In-Zn-O in the amorphous phase (In:Zn at. ratio 1:2), O atom (of a hydroxyl; neighbours Zn at 2.01 Å (which has 4 O), Zn at 2.11 Å (4 O), In at 2.21 Å (6 O); H at 0.975 Å; 0.98 Å from the defect) at interstitial H (charge -1; as a hydroxyl; nearest metals In at 2.4 Å, Zn at 2.5 Å, Zn at 2.5 Å, In at 2.6 Å and Zn at 3.4 Å); HSE06 ΔSCF on r2SCAN geometries (remark: a learned potential made the glass; it may ionize in a larger cell; metals trap two of the electrons, and in HSE06 such forms are almost never as stable as charge +1; without the cell's charged background, about 0.2 eV higher per unit of positive charge); O 1s core-level shift (CLS) from the mean O binding energy in the pristine film: 1.73 eV
Al$_2$O$_3$-covered Si(001), O atom (bonded to 3 Al at 1.77 to 1.97 Å; 2.3 Å from the defect's centre; 5.2 Å into the amorphous Al2O3 from the interface) at an O vacancy (charge +2; 6.7 Å into the amorphous Al2O3 from the interface) in a stack; HSE06 ΔSCF (remark: atoms' shifts narrowly missed their lab check; one small model of the interface; includes a wider rearrangement of the stack; atoms move off their sites); O 1s BE shift (reference: mean peak position inside the amorphous Al$_2$O$_3$, defect absent): 0.15 eV
amorphous mixed oxide of indium, gallium and zinc in the atomic proportions 2:3:1, O atom (bonded to 2 In, 1 Ga and 1 Zn; 3.31 Å from the defect) at interstitial H (charge +1; as a hydroxyl; nearest metals Ga at 2.4 Å, Ga at 2.7 Å, Ga at 2.7 Å, Ga at 3.4 Å and In at 3.5 Å); LAK on r2SCAN geometries (remark: such values missed their lab check; a learned potential made the glass); nuclear quadrupole coupling constant C_Q of ¹⁷O: -3.50 MHz
a 2-atom Nb cluster on bare Si(100), with buckled dimers (p(2×2)), lowest form found, unreacted with the surface; r2SCAN+rVV10 (remark: this method missed its lab check; may include a change of the surface itself; the intact adatom is only metastable; rests on an intact structure that is metastable against reacting with the surface); energy gain per atom on clustering of isolated adatoms (positive if clustering is favourable): 0.03 eV; E_(N−1) + E$_1$ − E$_N$ (adsorbed clusters and isolated adatom): 0.06 eV
α-cristobalite SiO$_2$(101) slab terminated by 4.9 single Si–OH groups per nm² of surface, etch step (*O)SiF2(CH3) + HF(g) + NH3(g) → *OH + NH3(g) + SiF3(CH3)(g) (HF breaking the last Si-O back bond, with NH3 as the proton's relay), cell area 1.63 nm²; HSE06-D3(BJ)//r2SCAN+rVV10 with a CCSD(T) cluster correction (remark: r2SCAN+rVV10 missed its lab check on barriers; a barrierless path may exist; a higher saddle may lie on the way; the saddle covers only a later part of the step); E$_{TS}$ (relative to separated reactants): -0.74 eV
amorphous HfO$_2$ surface at a coverage of 6.7 OH per nm², surface O atom (bonded to H and Hf, and to Zr of the adsorbate; accepting an H bond from O; 1.7 Å below the adsorbate-free surface's top heavy atom) beside the adsorbed product of the step O-H* + ZrCp(NMe2)3 → O-Zr(C5H5)(NMe2)2* + HNMe2, areal coverage of 0.84 per square nanometer; r2SCAN+rVV10 (remark: one small patch, and a learned potential made the glass; the product may have lower forms); r(O-H): 0.97 Å; r(O-Hf): 2.16 Å; O–Zr(ads) bond length: 2.43 Å; H···A hydrogen-bond length (accepted from O): 1.95 Å
Sn–O bond-breaking reaction in the etching of SnO$_2$ by aqueous HF$_2$⁻ with NH$_4$⁺, modeled by the Sn(OH)$_3$-OSn(OH)$_3$ cluster, 3 more waters included explicitly, 1 mol dm⁻³ etchant with its components already associated, metal first takes up the new ligand; ωB97M-V/SMD//B3LYP-D4 (remark: this method missed its lab check; the metal has fewer neighbors than in many solids, so may react far more easily than its film; the metal may hold too few waters; ωB97M-V's barriers on metals are below measured ones; forms with a further bridge, which can be much lower, were left out); electronic part (gas phase) of the Gibbs activation barrier at 25 °C: 36.3 kJ mol⁻¹; continuum solvation contribution to the Gibbs energy of activation at 25 °C: 18.8 kJ mol⁻¹; vibrational zero-point term in the activation Gibbs energy at T = 25 °C: -2.7 kJ mol⁻¹; thermal enthalpy term ΔH‡_therm of the Gibbs energy of activation at 25 °C: 1.1 kJ mol⁻¹; −TΔS contribution to ΔG‡ at 25 °C: -3.9 kJ mol⁻¹
zinc-blende AlAs (F-43m), Te on As's site, charge +1, atom: Al with 3 As at 2.43 Å and 1 Te at 2.69 Å, 2.7 Å from the defect; PBEsol ΔSCF on r2SCAN geometries (remark: such values missed their lab check, which had only other elements; one k-point can split like atoms by about 0.3 eV); Al 2p XPS chemical shift relative to the defect-free host: 0.53 eV
Pt in place of one Ti atom in the top plane of the Si/Ti-terminated C54-TiSi2(131) surface, axes a < b < c; rev-vdW-DF2; vertical offset of Pt above the highest atoms of the clean substrate: -0.43 Å; off-site relaxation distance of platinum: 0.40 Å; d$_{min}$(Pt–Si): 2.48 Å; d$_{min}$(Pt–Ti): 2.83 Å; Bader effective charge of Pt: -1.27 e; largest atomic displacement in the host lattice: 0.17 Å
3C-SiC (F-43m), Au on Si's site, 3C polytype, charge 0, spin 3/2, about Td symmetry, nucleus: Si with 4 C at 1.88 to 1.89 Å, 5.34 Å from the atom with the most spin, mean of 12 alike; DD-PBE0 on HSE06 geometries (remark: the isotropic part lacks core polarization); isotropic part of the ²⁹Si hyperfine tensor: 0.66 MHz; axial component b of the ²⁹Si hyperfine tensor (A∥ = a + 2b): -0.12 MHz
C/Re(0001) (single adatom); transition-state theory on PBEsol with r2SCAN+rVV10's prefactor (remark: the same calculation in r2SCAN+rVV10 missed its lab check on barriers); single-path hopping rate in the most favorable direction at 25 °C: 150000 s⁻¹; single-path hopping rate in the most favorable direction at 100 °C: 5.5e+06 s⁻¹; single-path hopping rate in the most favorable direction at 250 °C: 3.4e+08 s⁻¹; single-path hopping rate in the most favorable direction at 400 °C: 3.4e+09 s⁻¹
Na-doped monoclinic HfO$_2$ (P21/c) with Na on 6.25% of cation sites and charge-compensating vacancies on 4.69% of O sites, cell and ions relaxed to zero stress, single Hf$_{30}$Na$_2$O$_{61}$ SQS cell; r2SCAN+rVV10 (remark: not checked against measurements); computed electronic band gap (counting any defect levels): 4.1 eV
beta-Si3N4 (P63/m), Mg on Si's site next to P on Si's site, charge 0, spin 1/2, about C1 symmetry, nucleus: Si with 4 N at 1.72 to 1.74 Å, 1.74 Å from the atom with the most spin, mean of 2 alike; DD-PBE0 on HSE06 geometries (remark: the isotropic part lacks core polarization); isotropic part of the ²⁹Si hyperfine tensor: 28.6 MHz; axial component b of the ²⁹Si hyperfine tensor (A∥ = a + 2b): 0.31 MHz
initially unpassivated HfN(100) with fluorine adsorbed to an areal density of 7.4 atoms/nm², removal of one surface atom as NF3(g), 0.81 nm² supercell; r2SCAN+rVV10 (remark: not checked against measurements; an upper bound; r2SCAN+rVV10's magnetism here may be an artefact); removal energy at the easiest site found, with any ligands taken from the surface: 17.72 eV
isolated slab with 6 metal-atom layers built from bulk ferroelectric Pca21 ZrO$_2$ in the (001) orientation, c-polar, 1×2 cell, 2 OH⁻ on the +P face and 2 H⁺ on the −P face, 1 Al-for-Zr and 1 F-for-O per 53 Å² cell, dopants placed mid-slab; one-shot HSE06 on r2SCAN+rVV10 orbitals and geometries (remark: not checked against measurements; sensitive to the arrangement of H; the k-mesh can miss a band edge); IE (positive polar face): 7.48 eV; ionisation energy I of the surface with negative bound charge: 8.04 eV; electron affinity (positive polarization face): 2.24 eV; electron affinity (EA) on the face with negative polarisation charge: 2.80 eV; computed electronic band gap (counting any surface states): 5.2 eV
amorphous In-Zn oxide (In:Zn = 1:3), O atom (bonded to 2 In and 2 Zn; 3.44 Å from the defect) at interstitial H (charge +1; as a hydroxyl; nearest metals Zn at 2.3 Å, Zn at 2.5 Å, In at 2.8 Å, In at 2.8 Å and In at 3.0 Å); LAK on r2SCAN geometries (remark: such values missed their lab check; a learned potential made the glass; includes a lasting rearrangement of the glass; the sign means little, as η is near 1); nuclear quadrupole coupling constant C_Q of ¹⁷O: 1.41 MHz
F/a-Al$_2$O$_3$ at 7.2 F atoms nm⁻², C atom (bonded to 3 H and Si; one of 3 alike) of intact adsorbed SiHMe3, areal coverage of 0.90 per square nanometer; r2SCAN ΔSCF on r2SCAN+rVV10 geometries (remark: not checked against measurements; one small patch, and a learned potential made the glass; the surface is metastable, as it has a lower form); core-level C 1s binding-energy shift (relative to C bonded to 3 H and Si in gaseous SiHMe3): 0.40 eV; initial-state part of the C 1s shift (relative to C bonded to 3 H and Si in gaseous SiHMe3): 1.24 eV; final-state (screening) part of the C 1s shift (relative to C bonded to 3 H and Si in gaseous SiHMe3): -0.84 eV
the reaction CH3CH2OH* → CH2CH2OH* + H* on Ru(0001) precovered with 2.5 acac per nm², 1.59 nm² cell, acac: acetylacetonate; rev-vdW-DF2 (remark: this method missed its lab check on clean surfaces' barriers; any barrier to entering the layer is left out); transition-state energy relative to the gas-phase reactant: -0.18 eV
Al(CH3CH(CH2)CH3)3 adsorbed on Al/Sc-terminated Al3Sc(111) precovered with 3.4 N(CH3)2 per nm², supercell area of 2.03 nm²; optB88-vdW//rev-vdW-DF2 (remark: the same calculation in rev-vdW-DF2 missed its lab check on clean surfaces); E$_{ads}$ (negative if bound): -0.73 eV
borosilicate glass with an atomic ratio B:Si = 4:15 (modeled as Si$_{30}$B$_8$O$_{72}$), reaction Si-O + HCl → Si-Cl + H-O of one molecule with one Si-O bond, after reaction at a typical 1.62 Å bond between the Si under attack (4 O neighbors) and the leaving O (2 Si neighbors, bond angle 151°); r2SCAN+rVV10 (remark: the glass is a bond-switching model); Bader charge on the attacked Si atom: 3.18 e; Bader charge of the leaving oxygen: -1.48 e; Bader charge q of the Cl from the incoming molecule: -0.75 e; net atomic charge of the transferred H from Bader analysis: 0.67 e
elementary reaction *Al(acac)I2 → *Al(acac)I + *I over Al/Ir-terminated IrAl(110), acac: acetylacetonate; harmonic transition-state theory on r2SCAN+rVV10//rev-vdW-DF2 (remark: the same calculation in rev-vdW-DF2 missed its lab check on barriers); log10 of the rate constant of the forward reaction in s⁻¹ at 200 °C: 11.8; log10 of the rate constant of the forward reaction in s⁻¹ at 300 °C: 12.0; log10 of the rate constant of the forward reaction in s⁻¹ at 400 °C: 12.0; log10 of the reverse reaction rate per site in s⁻¹ at unit coverages and 300 °C: 5.4; log₁₀ of the surface reaction probability per collision from the gas phase at 300 °C: 0.0
wurtzite GaN (P63mc), La on Ga's site, charge +1, 1 unpaired electron, no free-carrier scattering, 1e20 defects/cm³; PBEsol (partly with r2SCAN force constants) + T-matrix and Boltzmann transport (remark: the same calculation in r2SCAN missed its lab check on dopants that give free carriers; the defect's scattering is probably a little low; leaves out scattering by the defect's spin or reorientation; rough, as its electronic state depends on the k-points; sensitive to a small gap between the defect's levels); in-plane (⊥ c) lattice thermal conductivity at 300 K: 71.8 W/m-K; κ$_{ph}$(300 K) along c: 70.9 W/m-K
H$_3$PO$_4$-mediated Si–O bond scission in the SiO$_2$ model cluster SiF$_3$-OSi(OH)$_3$ in water, 1 additional explicit water molecule(s), etchant 1 mol/L, associative pathway; PBE0-D3(BJ)/SMD//B3LYP-D4 (remark: this method missed its lab check); ΔG of the reactant complex vs. separated reactants (25 °C): 9.3 kJ mol⁻¹; ΔG of the first intermediate (adduct) vs. separated reactants at 25 °C: 0.5 kJ mol⁻¹; ΔG‡(TS2) with respect to the separated reactants for Si–O bond formation at 25 °C: 37.5 kJ mol⁻¹; Gibbs free energy of the second intermediate (adduct) relative to the separated reactants at 25 °C: 28.7 kJ mol⁻¹; ΔG(INT3, adduct) vs. separated reactants at 25 °C: 43.0 kJ mol⁻¹; ΔG$_{TS4}$ relative to the sum of the isolated reactants (Si-O scission, T = 25 °C): 45.8 kJ mol⁻¹
reactant complex of the gas-phase ligand exchange Mo(CH2CHCH2)Cp(CO)2 + AlI3 → MoCpI(CO)2 + Al(CH2CHCH2)I2, S = 0; r2SCAN-D4//ωB97X-D3(BJ) (remark: not checked against measurements); enthalpy minus the summed enthalpies of the isolated reactants, all at 298 K: -89.3 kJ mol⁻¹
reaction Rh(EtCp)(cod)* → Rh(cyclo[C(CHCH3)CHCHCHCH])(cod)* + H* on Rh(111) precovered with 5.7 CO per nm², 1.57 nm² cell, cod: 1,5-cyclooctadiene; rev-vdW-DF2; C-H bond length in the transition state (breaking bond): 1.45 Å; ν$_{imag}$ of the transition state (magnitude, slab frozen): 828 cm⁻¹; total net Bader charge of the adsorbed species in the TS geometry: 0.57 e; zero-point energy contribution to the forward activation barrier: -0.12 eV
gaseous BH3(NMe3), name: trihydrido(trimethylamine)boron; binary-encounter-Bethe (BEB) theory on G0W0 levels//ωB97X-D3(BJ) (remark: not checked against measurements); electron-impact total ionization cross section (TICS) at 100 eV: 14.1 Å²; electron-impact total ionization cross section (TICS) at 200 eV: 11.0 Å²; electron-impact total ionization cross section (TICS) at 500 eV: 6.42 Å²; electron-impact total ionization cross section (TICS) at 1000 eV: 3.87 Å²
gas-phase abstraction Ni(EtCp)2 + CH3 → Ni(cyclo[C(CH2CH2)CHCHCHCH])(EtCp) + CH4; ωB97M-V//ωB97X-D3(BJ) (remark: spin-contaminated); Eckart tunneling coefficient of the highest-lying transition state at 100 °C: 13; Eckart tunneling coefficient of the highest-lying transition state at 200 °C: 4.4; Eckart tunneling coefficient of the highest-lying transition state at 300 °C: 2.7; Eckart tunneling coefficient of the highest-lying transition state at 400 °C: 2
In-Ga-O in the amorphous phase (In:Ga at. ratio 1:5), O atom (neighbours Ga at 1.82 Å (which has 4 O), Ga at 1.86 Å (5 O), Ga at 2.10 Å (5 O); 2.21 Å from the defect) at an O vacancy (charge +2; the missing O was bonded to 3 Ga; nearest metals Ga at 2.0 Å, Ga at 2.0 Å, Ga at 2.3 Å, Ga at 2.8 Å and Ga at 3.0 Å); LAK with a full core hole on r2SCAN geometries (remark: such values missed their lab check; a learned potential made the glass); O K-edge absorption onset shift relative to the same atom without the defect: -0.95 eV; O K-edge XANES centroid shift (same atom, with defect minus without): -0.60 eV
aqueous [Ba(HO2)(H2O)8]⁺, capped square antiprismatic, singlet, ligand bound by 1 OH, protonated at coordinated O; ligand, in any protonation state: peroxide; ωB97M-V/SMD//B3LYP-D4 with no outer waters; IAO partial charge of Ba: 1.82 e; intrinsic atomic orbital (IAO) charge of the HO$_2$ ligand: -0.73 e; average H2O ligand charge (IAO): -0.01 e; maximum hydrogen IAO charge: 0.422 e
Ti(C$_6$H$_6$)* → Ti* + C$_6$H$_6$* step on nitrogen/titanium-terminated TiN(100); rev-vdW-DF2; Ti-C bond length in the transition state (breaking bond): 3.02 Å; ν$_{imag}$ of the transition state (magnitude, slab frozen): 77 cm⁻¹; total net Bader charge of the adsorbed species in the TS geometry: 0.31 e; zero-point energy contribution to the forward activation barrier: -0.01 eV
gaseous NiOBr, name: bromooxonickel; binary-encounter-Bethe (BEB) theory on G0W0 levels//ωB97X-D3(BJ) (remark: not checked against measurements); Maxwellian EII rate coefficient at kT_e = 2 eV: 2.2e-16 m³/s; Maxwellian EII rate coefficient at kT_e = 3 eV: 1.9e-15 m³/s; Maxwellian EII rate coefficient at kT_e = 5 eV: 1.2e-14 m³/s; Maxwellian EII rate coefficient at kT_e = 10 eV: 6.2e-14 m³/s
Ge(100)-(2×1) with the dangling bond of every dimer atom saturated by one H, Ti atom (in C6H18N3Ti; bonded to 3 N, and to Ge of the surface) of the adsorbed product of the step Ge-H* + Ti(NMe2)4 → Ge-Ti(NMe2)3* + HNMe2, areal coverage of 0.78 per square nanometer; r2SCAN on r2SCAN+rVV10 geometries (remark: the product may have lower forms); Bader effective charge of titanium in the ground state: 1.88 e